{"formula": "HfZrO4", "sg": "Pc", "case": "substitutional Ag impurity at the Hf site (Ag_Hf), polar orthorhombic phase, Hf and Zr in alternate (001) planes, charge +1, spin 1, about C1 symmetry, nucleus: O with 2 Zr at 2.18 to 2.27 Å, 1 Hf at 2.24 Å, 1 O at 2.35 Å and 1 Ag at 2.52 Å, with the most spin", "xc": "HSE06 hybrid DFT", "remark": "a lower, rearranged state exists", "principal component of A(¹⁷O) with the smallest absolute value [MHz]": 32.9, "intermediate-magnitude principal value of the ¹⁷O hyperfine tensor [MHz]": 33.9, "¹⁷O HFC principal value A_ii (greatest in magnitude) [MHz]": -138, "core spin-polarisation contribution to A_iso(¹⁷O) [MHz]": 49.1}
{"formula": "ferroelectric orthorhombic HfO2", "case": "substitutional C impurity at the O site complexed with a substitutional F impurity at the O site (C_O–F_O), charge 0, spin 1/2, on the O site with 3 Hf at a mean 2.10 Å and the O site with 4 Hf at a mean 2.18 Å, about C1 symmetry, nucleus: O with 4 Hf at 2.14 to 2.25 Å, 2.53 Å from the atom with the most spin", "xc": "HSE06 hybrid DFT", "remark": "this charge is never the stable one; the electron may be partly the host's own", "principal component of A(¹⁷O) with the smallest absolute value [MHz]": -19.5, "intermediate-magnitude principal value of the ¹⁷O hyperfine tensor [MHz]": -19.6, "¹⁷O HFC principal value A_ii (greatest in magnitude) [MHz]": -48.9, "core spin-polarisation contribution to A_iso(¹⁷O) [MHz]": 7.59}
{"formula": "α-Al2O3", "sg": "R-3c", "case": "Mg on Al's site next to Zn on Al's site, charge -1, spin 1/2, about C1 symmetry, nucleus: O with 3 Al at 1.83 to 1.96 Å and 1 Zn at 2.12 Å, 2.52 Å from the atom with the most spin", "xc": "HSE06 hybrid DFT", "remark": "HSE06, which gave the structure, may spread the hole too far", "principal component of A(¹⁷O) with the smallest absolute value [MHz]": 3.45, "intermediate-magnitude principal value of the ¹⁷O hyperfine tensor [MHz]": 3.68, "¹⁷O HFC principal value A_ii (greatest in magnitude) [MHz]": -35.4, "core spin-polarisation contribution to A_iso(¹⁷O) [MHz]": 10.6}
{"formula": "monoclinic ZrO2", "case": "substitutional Cl impurity at the O site complexed with a substitutional Nb impurity at the Zr site (Cl_O–Nb_Zr), charge 0, spin 1, on the O site with 3 Zr at a mean 2.09 Å, about C1 symmetry, nucleus: O with 3 Zr at 2.14 to 2.22 Å and 1 Nb at 2.18 Å, 2.18 Å from the atom with the most spin", "xc": "HSE06 hybrid DFT", "principal component of A(¹⁷O) with the smallest absolute value [MHz]": -0.86, "intermediate-magnitude principal value of the ¹⁷O hyperfine tensor [MHz]": -3.99, "¹⁷O HFC principal value A_ii (greatest in magnitude) [MHz]": 4.15, "core spin-polarisation contribution to A_iso(¹⁷O) [MHz]": 1.70}
{"formula": "cubic Y2O3", "sg": "Ia-3", "case": "interstitial O next to interstitial O, charge -1, spin 1/2, about C1 symmetry, nucleus: O with 1 O at 1.46 Å and 3 Y at 2.29 to 2.40 Å, part of the defect, 4.46 Å from the atom with the most spin", "xc": "HSE06 hybrid DFT", "remark": "this charge is never the stable one", "principal component of A(¹⁷O) with the smallest absolute value [MHz]": -0.66, "intermediate-magnitude principal value of the ¹⁷O hyperfine tensor [MHz]": -0.80, "¹⁷O HFC principal value A_ii (greatest in magnitude) [MHz]": -2.30, "core spin-polarisation contribution to A_iso(¹⁷O) [MHz]": 0.41}
{"formula": "c-In2O3", "case": "substitutional C impurity at the O site complexed with a substitutional Sn impurity at the In site (C_O–Sn_In), charge 0, spin 1/2, on the In site with 6 O at a mean 2.18 Å, about C1 symmetry, nucleus: O with 4 In at 2.16 to 2.21 Å, 2.91 Å from the atom with the most spin", "xc": "HSE06 hybrid DFT", "principal component of A(¹⁷O) with the smallest absolute value [MHz]": -14.8, "intermediate-magnitude principal value of the ¹⁷O hyperfine tensor [MHz]": -15.1, "¹⁷O HFC principal value A_ii (greatest in magnitude) [MHz]": -35.5, "core spin-polarisation contribution to A_iso(¹⁷O) [MHz]": 5.48}
{"formula": "rutile SnO2", "case": "substitutional N impurity at the O site complexed with a substitutional N impurity at the O site (N_O–N_O), charge 0, spin 1, about C2h symmetry, nucleus: O with 3 Sn at 2.06 to 2.07 Å, 2.93 Å from the atom with the most spin, mean of 4 alike", "xc": "HSE06 hybrid DFT", "principal component of A(¹⁷O) with the smallest absolute value [MHz]": -0.01, "intermediate-magnitude principal value of the ¹⁷O hyperfine tensor [MHz]": -0.12, "¹⁷O HFC principal value A_ii (greatest in magnitude) [MHz]": -3.79, "core spin-polarisation contribution to A_iso(¹⁷O) [MHz]": 0.83}
{"formula": "hexagonal La2O3", "case": "substitutional N impurity at the O site complexed with a vacancy on the La sublattice (N_O–V_La), charge -3, spin 1/2, on the O site with 6 La at a mean 2.73 Å, about C1 symmetry, nucleus: O with 4 La at 2.35 to 2.46 Å, 4.32 Å from the atom with the most spin", "xc": "HSE06 hybrid DFT", "principal component of A(¹⁷O) with the smallest absolute value [MHz]": -0.03, "intermediate-magnitude principal value of the ¹⁷O hyperfine tensor [MHz]": -0.32, "¹⁷O HFC principal value A_ii (greatest in magnitude) [MHz]": -1.67, "core spin-polarisation contribution to A_iso(¹⁷O) [MHz]": 0.36}